1. CoNi₃Mn₂ (P3m1): N12 magnetization M 0.49 μB/atom
2. Rh₈Fe (I4/mmm), external pressure of 4 GPa: PBEsol magnetization M 0.18 μB/atom
3. Sr₂UNiO₆ (Fm3̄m): LDA+U magnetization M 0.20 μB/atom
4. Pt4Ni (I4/mmm): HISS (remark: doubtful) magnetization M 0.64 μB/atom
5. Pt3Fe3Cu2 (Cmmm), on the lattice of Ni3Fe3Cu2: PBEsol magnetization M 1.06 μB/atom
6. CrPd₂Ag (P4/mmm), external pressure of 16 GPa: PBEsol+SOC magnetization M 0.82 μB/atom
7. CrPt₄CoP (P4/mmm), with the lattice vectors of CrPt₄PdP: r²SCAN magnetization M 0.77 μB/atom
8. Fe₃Pt (Pm3̄n), all spins aligned parallel: HSE06 magnetization M 2.40 μB/atom [experiment: Fe3Pt (Cu3Au type, Pm-3m): saturation moment per atom 2.24 μB (0 K, ordered state)]
9. Pd₂Cu₃Ni₂ (R3m): r²SCAN magnetization M 0.21 μB/atom
10. Mn₂FeGa₃ (P4/mmm), with the lattice vectors of Mn₂FeAl₃: PBEsol magnetization M 0.00 μB/atom
11. half-Heusler VCoSb, tetrahedral magnetic structure: HSE06 magnetization M 0.00 μB/atom [experiment: VCoSb (C1b, F-43m): saturation moment per atom 0.06 μB (annealed at 850 C, weak itinerant ferromagnet, static magnetization)]
12. Co4Pt5In (P4/mmm): HSE06 (remark: doubtful: the cell isn't fully relaxed) magnetization M 1.04 μB/atom
13. LiFeI4 (P2/m), spins alternating (100) planes: MS1 (remark: doubtful: a label or description may not fit the structure that was computed) magnetization M 0.00 μB/atom
14. Co2PtTiGe (Amm2), at 6 GPa: PBEsol magnetization M 0.00 μB/atom
15. Cr₅Ni (Cmmm): r²SCAN (remark: doubtful) magnetization M 0.65 μB/atom
16. FeIrPt₆ (I4/mmm), ε_biax = +2% in the (001) plane: rMS-RPBEl magnetization M 0.57 μB/atom